| compound | space group | case | theory | remark | mean electron mass [electron masses] |
|---|---|---|---|---|---|
| InScAu2S4 | P222_1 | - | PBEsol | doubtful: it relaxed to a cell whose proportions differ from the given one's by over 8% | 0.99 |
| GeBiTe3 | R-3 | - | r2SCAN+D3(BJ) | - | 0.12 |
| C6H2F4 | P2_1/c | - | LDA | - | 2.14 |
| C2H8N6NiS2 | P2_1/c | at a pressure of 4 GPa | optB88-vdW | doubtful | 2.55 |